First-principles data

## BaSiH2 (Pnma)
r²SCAN results
maximum eigenvalue of the hole effective-mass tensor: 0.96 m₀
splitting between the top two valence bands at the VBM: 0.13 eV
smallest vertical gap to the next band up among states near the conduction band edge: 0.00 eV
smallest energy separation to the next band among states near the valence band maximum: 0.07 eV
complexity factor Nv*K* for electrons: 11.4

## CrB-type SrGe (Cmcm)
GGA-PBEsol results
electron-phonon resistivity at 300 K: 36 μΩ·cm